First-principles data

Ti3TaN [Pm-3m, no. 221] by DFT (r2SCAN) → magnetization M 0.00 μB per atom
Mn2CoGe [Imm2, no. 44] by DFT (r2SCAN) → shear modulus μ 44 GPa, Young's modulus E 117 GPa
B1 calcium monotelluride by AFQMC on cohesion (against r2SCAN) → AFQMC correction to the cohesive energy -0.11 eV/atom
SrAg3Sb2 [C2/m, no. 12] by DFT (r2SCAN) → V/N 24.9 A^3/atom
double perovskite La2MgSnO6 by G0W0 with the Bethe-Salpeter equation (from r2SCAN) → energy of the lowest-lying direct excitonic state at the G₀W₀+BSE level 6.28 eV, calculated exciton binding energy included in the optical gap 0.56 eV
Fe2Ir3 [I4/mmm, no. 139] by DFT (r2SCAN) → magnetization M 0.00 μB per atom
Cd3TeS2 [Fdd2] by hybrid DFT (HSE06) → magnetization M 0.00 μB per atom
ScNiSi [Pnma, no. 62] by a learned potential, quasi-harmonic to first order, on a structure that the potential relaxed and DFT didn't → MLIP-predicted c-axis CTE at 300 K 8.0 ×10⁻⁶ K⁻¹